Calculated properties

We ran r2SCAN+rVV10 on the band of the antisymmetric C-H stretch of CH3 bonded to Si (6 modes per cell) at the reacting site after the step O-H* + SiMe3(NMe2) → O-SiMe3* + HNMe2 on dehydrated amorphous SiO2 with strained, exposed Si and a free OH density of 1.4 nm⁻² (1.5 nm² surface cell) (remark: not checked against measurements; one small patch, and a learned potential made the glass; the product may have lower forms) and found that its infrared intensity (per cell, field normal to the surface) is 9.1 km/mol.
We ran PBEsol on the band of the Si-H stretch of SiH bonded to Ge and two Si (one mode per cell) at the reacting site before the step SiH2Cl2(g) → SiH2Cl* + Cl* (at two bonded surface atoms (bare Ge and bare Ge)) on otherwise H-terminated Si(110) (1.3 nm² surface cell) (remark: not checked against measurements) and found that its infrared intensity (per cell, field normal to the surface) is 6.6 km/mol.